Computed values

Formula  Case  Theory  Remark  Result
clean Ir(111)  loss peak (mostly the C-H stretch of CH3 bonded to O) in the infrared difference spectrum (after less before, reacting groups only, field normal to the surface, 20 cm-1 line width) of the step OMe* + H* → MeOH (earlier: MeOH dissociates at a bond to H), 1.0 nm² per periodic cell  r2SCAN+rVV10  not checked against measurements; the product may have lower forms  infrared intensity lost (per cell, as that of one line of the same height) 19 km/mol
reaction MoCp2Cl2* → MoCpCl2* + (Cp)* on Mo(110) precovered with 6.8 Cl per nm²  slab cell with a surface area of 1.75 nm²  harmonic transition-state theory on r2SCAN+rVV10//rev-vdW-DF2  the same calculation in rev-vdW-DF2 missed its lab check on clean surfaces' barriers; the path may rise further; any barrier to entering the layer is left out; only an estimate, as no saddle converged; may be too fast, as any rise to the separated fragments isn't counted  log10 of the reaction probability per collision from the gas (300 °C, if the layer doesn't block it) -2.8
(0001) surface of β-Si<sub>3</sub>N<sub>4</sub> terminated by OH (6.0 nm⁻²) and NH (6.0 nm⁻²)  etch step (*N)2(*NH)SiF + HCl(g) → (*N)(*NH)SiClF + *NH (HCl breaking the Si-N back bond (to *N)), A<sub>cell</sub> = 1.50 nm²  HSE06-D3(BJ)//r2SCAN+rVV10  r2SCAN+rVV10 missed its lab check on barriers; the surface is metastable, as it has a lower form  activation barrier (from the adsorbed state) 1.64 eV
layered hexagonal (held flat) AlN with C on 2.08% of the anion sites and O on 2.08% of the anion sites  stress-free, Al48CN46O cell  DFT-PBEsol  not checked against measurements  lattice constant a 3.300 Å; lattice constant c 4.164 Å